formula & symmetry & case & theory & computed widest gap near the Fermi level [eV] & computed gap between filled and empty levels [eV] \\
\hline
Na3PuO4 & Fmmm & Ce substituting for Pu, 1 in 4 & PBEsol & 0.422 & 0.000 \\
In5Ga3N8 & Pm & - & r²SCAN+D3(BJ)-ATM & 0.546 & 0.546 \\